First-principles data

formula; case; method; remark; (2+/0) transition level below the conduction band [eV]; (+2/0) charge transition level below the conduction band minimum, after any downhill hop in each charge state [eV]
an O vacancy in amorphous InGaZnO4 (cooled at 3 K/ps); mean over sites; DFT-HSE06; "a learned potential made the glass; not checked against measurements; the RPA puts such levels lower in energy; leaves out sites that trap nothing, so probably too deep for the whole film; some of its traps are shallow in r2SCAN, and may ionise in a larger cell"; -0.18; -0.26